At the CCSD(T)//ωB97X-D3(BJ) level, the reaction MnS(g) → Mn(g) + S(g) (remark: not checked against measurements) shows a bond dissociation energy at 0 K of 2.79 eV. According to ωB97M-V//ωB97X-D3(BJ), gas-phase P(O)H2 fragmenting into PH2 and atomic oxygen (remark: not checked against measurements) has a bond dissociation energy at 0 K of 4.62 eV. At the B2GP-PLYP-D3(BJ)//ωB97X-D3(BJ) level, gas-phase ReO3Br fragmenting into ReO2Br and atomic oxygen (remark: not checked against measurements) shows a bond dissociation energy at 0 K of 6.18 eV. At the B2GP-PLYP-D3(BJ)//ωB97X-D3(BJ) level, the gas-phase dissociation SiEt(NMe2)2 → SiEt(NMe2) + NMe2 (remark: not checked against measurements) shows a bond dissociation energy at 0 K of 2.28 eV. At the ωB97M-V//ωB97X-D3(BJ) level, the gas-phase dissociation GaMe(iBu) → GaMe + iBu (remark: not checked against measurements) shows a bond dissociation energy at 0 K of 1.23 eV. According to r²SCAN-D4//ωB97X-D3(BJ), gas-phase InHBr2 fragmenting into InHBr and atomic bromine (remark: not checked against measurements) has a bond dissociation energy at 0 K of 3.37 eV. According to CCSD(T)//ωB97X-D3(BJ), Ir(CO)(NO) → Ir(NO) + CO (gas phase) (remark: not checked against measurements; some of this molecule's thresholds have a large triples correction) has a bond dissociation energy at 0 K of 2.40 eV. According to r²SCAN-D4//ωB97X-D3(BJ), the gas-phase dissociation InH2Me → InHMe + H (remark: not checked against measurements) has a bond dissociation energy at 0 K of 2.91 eV. At the B2GP-PLYP-D3(BJ)//ωB97X-D3(BJ) level, the gas-phase dissociation GaMe(NHtBu) → Ga(NHtBu) + CH3 (remark: not checked against measurements) shows a bond dissociation energy at 0 K of 1.08 eV. At the r²SCAN-D4//ωB97X-D3(BJ) level, Pt(CO)2(NH3) → Pt(CO)2 + NH3 (gas phase) (remark: not checked against measurements) shows a bond dissociation energy at 0 K of 0.59 eV. According to r²SCAN-D4//ωB97X-D3(BJ), the gas-phase dissociation Me2NNH2 → CH3NNH2 + CH3 (parent molecule: 1,1-dimethylhydrazine) (remark: not checked against measurements) has a bond dissociation energy at 0 K of 2.30 eV. At the B2GP-PLYP-D3(BJ)//ωB97X-D3(BJ) level, gas-phase SiCl2(NiPr2) fragmenting into SiCl(NiPr2) and atomic chlorine (remark: not checked against measurements) shows a bond dissociation energy at 0 K of 2.70 eV. According to B2GP-PLYP-D3(BJ)//ωB97X-D3(BJ), the gas-phase dissociation Ge(dmamp) → Ge + dmamp (dmamp: 1-dimethylamino-2-methyl-2-propoxo) (remark: not checked against measurements; an atom's spin-orbit lowering may be too small) has a bond dissociation energy at 0 K of 4.50 eV. At the PBE0-D3(BJ)//ωB97X-D3(BJ) level, the gas-phase dissociation ZnMe(vinyl) → Zn(vinyl) + CH3 (remark: not checked against measurements) shows a bond dissociation energy at 0 K of 3.08 eV. At the ωB97M-V//ωB97X-D3(BJ) level, gas-phase RuH(PF3) fragmenting into Ru(PF3) and atomic hydrogen (remark: not checked against measurements) shows a bond dissociation energy at 0 K of 2.81 eV. At the PBE0-D3(BJ)//ωB97X-D3(BJ) level, the gas-phase dissociation TaCl5(NMe3) → TaCl4(NMe3) + Cl (remark: not checked against measurements) shows a bond dissociation energy at 0 K of 3.49 eV. At the PBE0-D3(BJ)//ωB97X-D3(BJ) level, the reaction CaS(g) → Ca(g) + S(g) (remark: not checked against measurements) shows a bond dissociation energy at 0 K of 3.54 eV. According to PBE0-D3(BJ)//ωB97X-D3(BJ), the gas-phase dissociation W(CO)5(CNMe) → W(CO)5 + CNMe (CNMe: methyl isocyanide) (remark: not checked against measurements) has a bond dissociation energy at 0 K of 2.27 eV. At the r²SCAN-D4//ωB97X-D3(BJ) level, the gas-phase dissociation BF3(SMe2) → BF3 + Me2S (remark: not checked against measurements) shows a bond dissociation energy at 0 K of 0.51 eV. According to PBE0-D3(BJ)//ωB97X-D3(BJ), the gas-phase dissociation BBr3(OMe2) → BBr2(OMe2) + Br (remark: not checked against measurements) has a bond dissociation energy at 0 K of 3.99 eV. At the r²SCAN-D4//ωB97X-D3(BJ) level, the gas-phase dissociation Mo(MeCp)(CO)2 → Mo(CO)2 + MeCp (remark: not checked against measurements; a ground state's spin is unsure) shows a bond dissociation energy at 0 K of 4.16 eV. According to r²SCAN-D4//ωB97X-D3(BJ), gas-phase SbBr3 fragmenting into SbBr2 and atomic bromine (remark: not checked against measurements) has a bond dissociation energy at 0 K of 2.79 eV. According to ωB97M-V//ωB97X-D3(BJ), the reaction LiF(g) → Li(g) + F(g) (remark: not checked against measurements) has a bond dissociation energy at 0 K of 5.88 eV. At the B2GP-PLYP-D3(BJ)//ωB97X-D3(BJ) level, the gas-phase dissociation SiMe3(OAc) → SiMe2(OAc) + CH3 (remark: not checked against measurements) shows a bond dissociation energy at 0 K of 3.89 eV.